Calculated properties

The reaction Zn-O-H* + LaCp3 → Zn-O-La(C5H5)2* + CpH (next cycle's ligand exchange; following O-H* + ZnMe2 → O-ZnMe* + CH4 and then O-ZnMe* + H2O → O-Zn(OH)* + CH4; the grafted Zn is bonded to one O and one OH of the surface) on (101)-oriented alpha-cristobalite SiO$_2$ with a silanol number of 4.9 OH/nm2 (all single silanols) (lateral cell size 1.63 nm²) was studied in HSE06-D3(BJ)//r2SCAN+rVV10 (remark: other bonds change too), where its calculated gap between the highest occupied and lowest unoccupied levels of the thin slab at the transition state (surface states included) equals 4.50 eV, its calculated electronic gap of the thin slab model with its surface states following the reaction and release of any volatile product equals 4.74 eV, its E$_{HOMO}$ (slab, vs. vacuum, after reaction, any gas product removed) equals -6.14 eV and its energy of the slab's lowest unoccupied state relative to the vacuum level after reaction and removal of any gas-phase product equals -1.39 eV. the fcc Cu Σ7(321)[$\bar{1}$11] symmetric tilt GB with N solute (interstitial site, solute coverage 4.18 atoms/nm²) was studied in r2SCAN meta-GGA, where its d$_{min}$(N-Cu) equals 1.88 Å, its q$_{Bader}$(N solute) equals -1.23 e and its extra boundary-normal displacement of the grains compared with the clean boundary (positive = expansion) equals 0.22 Å. Within DFT-LDA, an AbA–BcB–AbA–CaC–BcB–CaC-stacked 6-layer WSe$_2$ slab (anion positions in capital letters, lowest atomic plane first) (remark: not checked against measurements) is found to have an energy of the valence band top measured from the vacuum level above of -4.986 eV and an E$_C$ − E$_{vac}$,top of -4.091 eV. Within G0W0@ωB97X-D3(BJ)//ωB97X-D3(BJ), gaseous GeMe3(NHtBu) (name: (tert-butylamino)trimethylgermane) is found to have a BE of occupied level 7 (levels counted from the highest, degeneracies grouped) of 13.7 eV, a BE of occupied level 8 (levels counted from the highest, degeneracies grouped) of 13.9 eV, a BE of occupied level 9 (levels counted from the highest, degeneracies grouped) of 14.3 eV, a BE of occupied level 10 (levels counted from the highest, degeneracies grouped) of 15.1 eV, a BE of occupied level 11 (levels counted from the highest, degeneracies grouped) of 15.9 eV and a BE of occupied level 12 (levels counted from the highest, degeneracies grouped) of 16.5 eV.